Within r2SCAN meta-GGA, hexagonal CsZr9O6N6 (P-62m, hexagonal) is found to have a formation energy of -2.53 eV per atom.
Within r2SCAN meta-GGA, orthorhombic Zr3CoAs2 (Pnma, orthorhombic) is found to have a magnetic moment of 0.00 μB per atom.
The (110) surface of Ge7PoO16 (P2) was studied in r2SCAN meta-GGA, where its surface energy equals 0.70 J/m².
trigonal Ti3Ag2B4 (P-3m1, trigonal) was studied in r2SCAN meta-GGA, where its shear modulus equals 105 GPa and its Young's modulus equals 260 GPa.
Within r2SCAN+rVV10, orthorhombic BaY4Ga5 (Cmcm, orthorhombic) (remark: the magnetic order is undecided) is found to have a largest atomic moment of 0.11 μB, a magnetisation of 0.03 T and a size of the spin polarisation at Fermi level of 29 %.
Experimentally, SiC (6H, P63mc) has a density of 3.22 g/cm³ (ceramic, commercial pressure-densified, proprietary additives). Experimentally, SiC (cubic, F-43m) has a smallest direct gap of 6.0 eV (300 K). Within HSE06 hybrid DFT, hexagonal SiC (carborundum) (P6cc, hexagonal) is found to have a theoretical least direct gap of 3.78 eV, a density of 2.62 g/cm³ and an energy above competing phases of 259 meV/atom.
The (001) surface of tetragonal MgS (magnesium sulphide) (P4, tetragonal) was studied in r2SCAN meta-GGA, where its surface energy equals 0.48 J/m².
tetragonal sodium tetrahydroborate (P4_2/nmc, tetragonal) was studied in r2SCAN+rVV10, where its volume equals 8.7 Å³ per atom.